Formula, Space group, Functional, Remark, ΔE_mix vs. Fd-3m CsAlO2 and Fd-3m CsAlS2 [meV per atom]
Al2Cs2O3S, "R-3m, No. 166", DFT (PBE), doubtful: the cell and its end members may not have kept one structure, -50.01